DFT results

formula  space group  system  method  remark  defect formation enthalpy ΔH_f [eV]
anatase HfO2  -  neutral O_{i} center, 30-atom cell, Hf-rich  r²SCAN  -  6.73
orthorhombic NbMoGe4  Pmc21  neutral v_{Nb} center, 24-atom cell, from the pure elements  GGA-PBEsol  -  3.17
CdO  F-43m  neutral O vacancy, 32-atom cell, O-rich  GGA-PBEsol  -  2.36
As2Se3  C2/m  neutral Se vacancy (site 1 of 3), 30-atom cell, Se-rich  PBE+D3  doubtful: it includes the strain energy of another functional's geometry  1.48